YCu2As2O4Se2 (C2/m)
functional: DFT-r2SCAN
Re(ε) at 633 nm: 12
ε2 at 633 nm: 3.4

CaRh5P2 (Immm)
functional: DFT-r2SCAN
Re(ε) at 633 nm: -4.7
ε2 at 633 nm: 21